Calculated properties

At the r2SCAN+rVV10 level, ClF3 adsorbate on hexagonal La2O3(0001) bearing 10.0 OH per nm² from hydroxylation (adsorbed without dissociation, 0.83/nm²) (remark: one of several forms of this termination; the surface is metastable, as it has a lower form; at best metastable, as a reacted form is lower in r2SCAN+rVV10) shows a d_min(F_ads-La_surf) of 2.61 Å, a d_min(Cl_ads-O_surf) of 1.78 Å, a shortest O-H···F hydrogen bond length, from surface H to acceptor F of 2.08 Å and a largest change in Cl-F bond length on adsorption of 0.247 Å.